* fluorite-type CoSi2 (space group Fm-3m), +3% uniaxial strain along [110], other dimensions held: GFN1-xTB (tight binding) (remark: without LO-TO splitting) highest optical phonon frequency at Γ 317 cm^-1
* ScZnInO4 (space group R3m): DFT (r2SCAN) formation energy per atom -2.45 eV/atom